LAK on r2SCAN geometries predicts that an O atom (bonded to 1 In and 2 Ga; 3.48 Å from the defect) at an O vacancy holding two H (charge +2; as one H on metal and a hydroxyl; the missing O was bonded to 2 In and 1 Zn; nearest metals In at 2.1 Å, In at 2.1 Å, Zn at 2.6 Å, Zn at 3.6 Å and Zn at 3.6 Å) in amorphous InGaZnO4 of low density (5.53 g/cm³) (remark: such values missed their lab check; a learned potential made the glass) has a ¹⁷O quadrupole coupling constant (C_Q) of 5.15 MHz.

CCSD(T)//ωB97X-D3(BJ) predicts that the gas-phase dissociative electron attachment e⁻ + SnH2Me2 → SnH2Me + CH3⁻ (remark: not checked against measurements) has a 0 K thermochemical threshold energy of 2.91 eV.

DD-PBE0 gives a substitutional nitrogen impurity (N_O) in an amorphous oxide of Ga and Zn in the atomic ratio 1:1 (in place of an O atom that had two Ga neighbors at 1.84 and 1.89 Å and one Zn neighbor at 1.91 Å) (remark: a learned potential made the glass; not checked against measurements, and a related check on crystals missed; one site in one model) an E_CBM - E(+1/-1) of 1.87 eV and an E(+1/-1) - E_VBM of 2.56 eV.

ωB97M-V//ωB97X-D3(BJ) predicts that gaseous IrCl(OH) (name: chloro(hydroxo)iridium) (remark: not a one-electron transition, so may not be a spectrum's first strong band) has a proportion of Ir 5d character in the vertically ionised molecular orbital of 51 %, a proportion of Ir 6s character in the vertically ionised molecular orbital of 44 % and an rms radius of the hole orbital for vertical ionization of 1.4 Å.

r2SCAN ΔSCF on r2SCAN+rVV10 geometries gives a Si atom (in SiH3; bonded to 3 H, and to O of the surface) of the adsorbed product of the step O-H* + Si2H6 → O-SiH3* + SiH4 on amorphous SiO2 with 4.1 OH groups/nm² (adsorbed at a surface density of 0.69 × 10¹⁴ per cm²) (remark: not checked against measurements; one small patch, and a learned potential made the glass; the surface is metastable, as it has a lower form; the product may have lower forms) a Si 2p3/2 core-level shift with respect to Si bound to 3 H and another Si in gaseous Si2H6 of 0.79 eV, an initial-state Si 2p3/2 CLS vs. Si with 3 H and one Si as nearest neighbors in Si2H6 vapor of 0.97 eV and a final-state contribution to the Si 2p3/2 core-level shift relative to Si bonded to 3 H and Si in gas-phase Si2H6 of -0.18 eV.

r2SCAN+rVV10 with HSE06 band edges predicts that a germanium atom occupying a sulfur lattice site in 2H-WS2 [P63/mmc] has a most positive stable charge of 0.00 e and a lowest value of q among the stable charge states of -2 e.

harmonic transition-state theory on r2SCAN+rVV10//rev-vdW-DF2 predicts that the reaction Mo(CH2CHCH2)Cp(CO)2* → Mo(cyclo[CCHCHCHCH])(CH2CHCH2)(CO)2* + H* on Mo(110) precovered with 1.7 CH2CHCH2 per nm² (surface cell area 1.75 nm²) (remark: the same calculation in rev-vdW-DF2 missed its lab check on clean surfaces' barriers; an adsorbed state may be short-lived; may be too fast, as any rise to the separated fragments isn't counted) has a log10 of the rate constant of the forward reaction in s⁻¹ at 200 °C of 1.5, a log10 of the rate constant of the forward reaction in s⁻¹ at 300 °C of 3.4 and a log10 of the rate constant of the forward reaction in s⁻¹ at 400 °C of 4.8.

transition-state theory on HSE06-D3(BJ)//r2SCAN+rVV10 (no better than guessing on published processes) gives the initial uptake of tricarbonyl(trimethylenemethane)ruthenium after the inhibitor acetic acid (100 Pa; a layer with a one-molecule gap in each cell wherever it stays) on amorphous MoO3 with 4.1 OH per nm² (a model of molybdenum's native oxide) versus amorphous SiO2 with 4.1 OH per nm² (precursor at 10 Pa) (remark: r2SCAN+rVV10 missed its lab check on sticking probabilities; first steps on ideal surfaces, not a film's selectivity; one patch of a glass that a learned potential made; the reference surface relaxed to a lower form; the slab has a lower form; this approach missed its lab check on selectivity; uptake on oxidised Mo is rough) a log₁₀ of the uptake selectivity ratio, oxidized Mo over SiO2, at 150 °C of 4.2.

r2SCAN with HSE06 band edges gives a palladium interstitial defect in c-Si (under the most favourable growth conditions for the dopant, Δμ_Pd = -1.02 eV relative to the elemental phase) (remark: a lower state may be missing; the defect may not keep this charge in a larger cell; not checked against measurements) a formation energy E_f of the defect with charge +1 for a Fermi level at the top of the valence band of 1.89 eV.

PBEsol (partly with r2SCAN force constants) + T-matrix and Boltzmann transport predicts that a silicon atom occupying a hafnium lattice site in monoclinic HfO2 [P21/c] (defects of charge -2 at 1 × 10²⁰ cm⁻³, no scattering by free electrons or holes) (remark: the same calculation in r2SCAN missed its lab check on dopants that give free carriers; the host's anharmonic force constants fit less well than usual) has an average inverse relaxation time for phonon-defect scattering at 1.5 THz (mass term only) of 0.75 ns⁻¹, an average inverse relaxation time for phonon-defect scattering at 2 THz (mass term only) of 2.3 ns⁻¹, an average inverse relaxation time for phonon-defect scattering at 3 THz (mass term only) of 12 ns⁻¹, an average inverse relaxation time for phonon-defect scattering at 4 THz (mass term only) of 38 ns⁻¹, an average inverse relaxation time for phonon-defect scattering at 6 THz (mass term only) of 51 ns⁻¹ and an average inverse relaxation time for phonon-defect scattering at 8 THz (mass term only) of 20 ns⁻¹.

PBE0-D3(BJ) on r2SCAN+rVV10 geometries gives the reaction P=O + NH3 → P(NH2)-OH of one molecule with one P=O bond in borophosphosilicate glass with three B and two P to 14 Si (modelled as Si28B6P4O75) (at one 1.45 Å bond picked for a low transition state, with the attacked P bonded to O at 1.45, O at 1.56, O at 1.57 and O at 1.58 Å, and the double bond's O to P at 1.45 Å, the 2nd of 2 such) (remark: the glass is a bond-switching model) a computed HOMO–LUMO gap at Γ of the initial molecule-free cell of 7.77 eV, a computed Γ-point electronic gap of the cell in the initial state (molecule in place, not yet reacted) of 6.68 eV, a computed zone-center band gap of the transition-state supercell of 6.90 eV and a computed Γ-point band gap of the product supercell of 6.73 eV.

PBEsol gives the (4 3 -3) surface of MoSi2 (C11b structure, unreconstructed, vicinal to (110)) (remark: not checked against measurements) an E_vac − EF of 4.20 eV.

harmonic transition-state theory on rev-vdW-DF2 predicts that the reaction Zn(hfac)* → Zn* + hfac* on Ir(111) (hfac: hexafluoroacetylacetonate) (remark: this method missed its lab check on barriers) has a log10 of the rate constant of the forward reaction in s⁻¹ at 200 °C of 7.3, a log10 of the rate constant of the forward reaction in s⁻¹ at 300 °C of 8.2, a log10 of the rate constant of the forward reaction in s⁻¹ at 400 °C of 8.7 and a log10 of the site-normalized backward rate constant in s⁻¹ at unit coverages, 300 °C of 11.2.

r2SCAN-D4/SMD//B3LYP-D4 with no outer waters and a literature proton hydration energy predicts that the aqueous half-reaction [Cu(CH4N2O)(H2O)5]²⁺ + e⁻ ⇌ [Cu(CH4N2O)(H2O)2]⁺ + 3 H2O (ligand, in any protonation state: urea) (remark: the same calculation in ωB97M-V/SMD missed its lab check; the method's mean absolute error on like measurements is 0.26 V) has a standard reduction potential on the SHE scale of 0.28 V.

scalar-relativistic MP2 predicts that an isolated pair of neutral H and Sc atoms (lowest electronic state found, relative to the separate atoms) (remark: not checked against measurements) has a potential energy of interaction with the atoms 0.6 Å apart of 39.61 eV, a potential energy of interaction with the atoms 0.7 Å apart of 23.61 eV, a potential energy of interaction with the atoms 0.8 Å apart of 14.47 eV, a potential energy of interaction with the atoms 0.9 Å apart of 8.839 eV, a potential energy of interaction with the atoms 1 Å apart of 5.121 eV and a potential energy of interaction with the atoms 1.1 Å apart of 2.564 eV.

PBEsol gives PbTiO3 (perovskite) (single-domain P4mm film, (001) orientation, biaxial strain of -3%, a ≤ b in pseudocubic notation, fixed cell at 0 K) (remark: the same calculation in r2SCAN+rVV10 missed its lab check; functionals give different forms of the perovskite cell; the cell is polar, so this may be a frozen ferroelectric's response; r2SCAN+rVV10 missed a lab check of how strain shifts anatase's soft mode) a field-induced polarization perpendicular to the film at 1 MV/cm, for the softer field polarity of 2.01 μC cm⁻² and a volumetric energy storage density (ESD) at 1 MV/cm across the film thickness in the softer bias polarity of 0.99 J/cm³.

BEEF-vdW on rescaled rev-vdW-DF2 geometries gives silver incorporated at one Si lattice site 1.5 Å beneath the CoSi2(111) surface (Si-terminated) (optimized geometry has Ag off its nominal site) (remark: the same calculation in rev-vdW-DF2 missed its lab check on pure metals; the thin clean slab is slightly more stable with its upper planes slid) a substitutional energy of Ag at the Si site (μ_Ag and μ_Si from the pure solids) of 1.45 eV and a solute segregation energy (zero at the corresponding site 6.1 Å deep, negative where this site is more stable) of -0.87 eV.

transition-state theory on HSE06-D3(BJ)//r2SCAN+rVV10 (no better than guessing on published processes) predicts that the initial uptake of SiH3(NSi2H6) with no inhibitor on Si(100)-(2×1), with one H on each dimer atom versus methylated amorphous SiO2 (a model of SiOCH), with 2.8 Si-CH3 and 1.4 OH per nm² (partial pressure of the precursor: 10 Pa) (remark: r2SCAN+rVV10 missed its lab check on sticking probabilities; first steps on ideal surfaces, not a film's selectivity; one patch of a glass that a learned potential made; the slab may have a lower form; this approach missed its lab check on selectivity) has a log10 uptake rate ratio (H-terminated Si/SiOCH) at 150 °C of -7.6, a log10 uptake rate ratio (H-terminated Si/SiOCH) at 250 °C of -6.1 and a log10 uptake rate ratio (H-terminated Si/SiOCH) at 350 °C of -5.1.

HSE06 gives a strontium atom occupying an yttrium lattice site in bixbyite Y2O3 (substitutional site 8a, coordination number 6 with O ligands, mean bond length at the site 2.28 Å) (remark: a lower state may be missing; not checked against measurements) an emission FWHM at 300 K for electron capture in charge state 0 of 0.68 eV.

r2SCAN+rVV10 gives AlMe2Cl on the (100) face of bare MgO (associative (non-dissociative) adsorption at 0.71 nm⁻²) (remark: not checked against measurements) an energy of adsorption from one-half of an isolated [(CH3)2AlCl]2 molecule of -1.58 eV.

rev-vdW-DF2 predicts that CH3CCHCCH on Al/Co-terminated CoAl(110) has a net adsorbate charge (Bader partitioning of the electron density) of -1.64 e, a work function shift on adsorption at 1 adsorbate per 0.91 nm² of -0.66 eV and a highest harmonic vibrational frequency of the adsorbate of 2994 cm⁻¹.

ωB97M-V//ωB97X-D3(BJ) gives the complex between the products RuO(NH2NH)F3 and HF of the gas-phase RuOF4 + N2H4 protolysis (in the singlet electronic state) (remark: not checked against measurements; spin-contaminated) a ΔH_298 with respect to the isolated reactants of -186.9 kJ/mol.

r2SCAN-D4//ωB97X-D3(BJ) gives the gas-phase dissociative electron attachment e⁻ + HfCp → Hf + Cp⁻ (remark: not checked against measurements; an atom's spin-orbit lowering may be too small) a 0 K thermochemical threshold energy of 2.57 eV.

r2SCAN+rVV10 gives a parallel bilayer of BN with its upper layer shifted 5/12 of the cell's long diagonal from Ab Ab stacking (at -4% biaxial strain, sites lettered from the bottom, anions in capitals, Ab Bc is at 1/3) (remark: not checked against measurements) an energy relative to Ab Bc stacking of 2.10 meV per unit cell, a perpendicular distance between facing atomic planes of neighbouring layers of 3.299 Å and a potential step ΔV (upper minus lower vacuum) of 65.2 mV.